DFT results

- Zr5Te4 [I4/m], (101) surface, 10.8 Å film: PET-OMat-S (machine-learned potential) surface energy σ 1.10 J/m^2
- ScIn4N5 [Cm], (010) surface, 7.0 Å film: r2SCAN+D3(BJ)-ATM surface energy σ 1.69 J/m^2
- (0 1 0) orthorhombic Ca3 Zn1 surface [Pnma], 5.0 Å slab: vdW-DF-cx (remark: doubtful: it includes the strain energy of another functional's geometry) surface energy σ 0.84 J/m^2
- (1 1 0) tetragonal Sn3 Te1 surface [P4/mmm], 12.3 Å slab: r2SCAN+SOC (remark: doubtful: it includes the strain energy of another functional's geometry) surface energy σ 0.30 J/m^2
- (1 0 1) tetragonal In1 Sc3 Zn2 surface [P4/mmm], 9.5 Å slab: DFT (LDA) (remark: doubtful: it includes the strain energy of another functional's geometry) surface energy σ 1.69 J/m^2
- (1 0 0) orthorhombic Au1 Ba1 Ga2 Mg1 surface [Imm2], 6.7 Å slab: PET-OMAD-S (machine-learned potential) surface energy σ 0.76 J/m^2
- Hg2Zn3Se5 [Imm2], (100) surface, 8.2 Å film: DFT (LDA) (remark: doubtful: it includes the strain energy of another functional's geometry) surface energy σ 0.39 J/m^2
- (0 1 0) monoclinic Ag2 Cd1 S1 Se3 Si1 surface [Cm], 12.2 Å slab: MS0 (remark: doubtful: it includes the strain energy of another functional's geometry) surface energy σ 0.34 J/m^2
- Ge4C [C2/m], (110) surface, 10.8 Å film: DFT-HSE06 (remark: doubtful: it includes the strain energy of another functional's geometry) surface energy σ 1.05 J/m^2
- (1 0 0) tetragonal Ag1 Ta8 surface [I4/mmm], 9.6 Å slab: r2SCAN+SOC (remark: doubtful: it includes the strain energy of another functional's geometry) surface energy σ 3.26 J/m^2
- (1 1 0) orthorhombic C1 P1 Sc3 surface [Cmcm], 6.6 Å slab: DFT-PBEsol surface energy σ 1.85 J/m^2
- Pb4S2SeTe [R-3m], (10-10) surface, 6.2 Å film: DFT-HSE06 surface energy σ 0.34 J/m^2
- Sr2Ni4GeSi [P-3m1], (10-10) surface, 10.5 Å film: DFT-HSE06 (remark: doubtful: it includes the strain energy of another functional's geometry) surface energy σ 1.39 J/m^2
- (10-10) hexagonal Mo1 Si1 Ta1 surface [P-62m], 6.0 Å slab: DFT-PBEsol surface energy σ 3.01 J/m^2
- ErAgTe2 [P-421m], (100) surface, 3.5 Å film: DFT-PBEsol surface energy σ 0.52 J/m^2
- (0001) hexagonal tantalum surface [P6<sub>3</sub>/mmc], 9.3 Å slab: MS0 (remark: doubtful: it includes the strain energy of another functional's geometry) surface energy σ 3.56 J/m^2 [experiment: Ta (bcc, Im-3m): mean surface energy 2.8 J/m²]
- (0 1 0) orthorhombic As1 Cu3 Te4 surface [Pmn2<sub>1</sub>], 14.3 Å slab: HISS (remark: doubtful: it includes the strain energy of another functional's geometry) surface energy σ 0.40 J/m^2
- Pb2Sn2SeTe3 [C2/m], (100) surface, 14.5 Å film: DFT-r2SCAN surface energy σ 0.32 J/m^2
- (1 0 0) orthorhombic Mo3 Nb2 Ti1 surface [Cmm2], 9.5 Å slab: DFT-HSE06 (remark: doubtful: it includes the strain energy of another functional's geometry) surface energy σ 2.96 J/m^2
- (0 0 1) orthorhombic Co1 Y3 surface [Pnma], 9.3 Å slab: BEEF-vdW (remark: doubtful: it includes the strain energy of another functional's geometry) surface energy σ 1.19 J/m^2
- Ba2As [I4/mmm], (100) surface, 7.4 Å film: DFT-PBEsol surface energy σ 0.46 J/m^2
- (11-20) trigonal Hf1 Mo1 N4 Ti2 surface [P-3m1], 4.4 Å slab: HISS (remark: doubtful: it includes the strain energy of another functional's geometry) surface energy σ 2.75 J/m^2
- (11-20) rhombohedral C1 Sn1 Y2 surface [R-3m], 5.4 Å slab: DFT (LDA) (remark: doubtful: it includes the strain energy of another functional's geometry) surface energy σ 1.51 J/m^2
- (1 1 0) monoclinic Mo5 V4 surface [C2/m], 11.2 Å slab: DFT-r2SCAN surface energy σ 3.24 J/m^2